First-principles data

According to r2SCAN+U, monoclinic BaCo2O4 (space group C2/m, No. 12) has a magnetic moment of 0.00 μ_B/atom.
At the DFT (PBE) level, orthorhombic Hf7Ni6Sn7 (space group Amm2, No. 38) shows a ΔEf of -0.55 eV/atom.
At the DFT (r2SCAN) level, orthorhombic NaLiTa2S4 (space group Pnnm, No. 58) shows a volume of 16.8 Å^3/atom.
At the DFT (r2SCAN) level, orthorhombic LuB2C2 (space group Pbam, No. 55) shows a ΔEf of -0.51 eV/atom.
At the r2SCAN+rVV10 level, monoclinic Pd2I5Br (space group C2, No. 5) shows a volume of 31.7 Å^3/atom.
At the DFT (r2SCAN) level, tetragonal LuNi2Be2 (space group I4/mmm, No. 139) (spin-restricted) shows a volume of 12.5 Å^3/atom.
At the r2SCAN+U level, rhombohedral SrMnCl6 (space group R3, No. 146) shows a theoretical smallest direct gap of 1.29 eV.
At the r2SCAN+U level, Ni4FeO5 (space group C2/m) shows a maximum on-site magnetic moment of 3.42 μ_B, a magnetization of 0.00 T and an energy of the lowest non-ferromagnetic order relative to the ferromagnetic state of -96 meV per magnetic atom.
According to DFT (PBE), K5Mn6Sb6 (space group Cmm2) has a magnetic moment of 0.00 μ_B/atom.
At the DFT (PBE) level, KPt4Ga8 (space group I4/m) shows a ΔEf of -0.43 eV/atom.
At the DFT (r2SCAN) level, TiCrBe2 (space group P4/mmm) (no spin) shows a volume of 11.0 Å^3/atom.
According to DFT (r2SCAN), orthorhombic Li2Hg3ZnO4 (space group Pmm2, No. 25) has a magnetic moment of 0.00 μ_B/atom.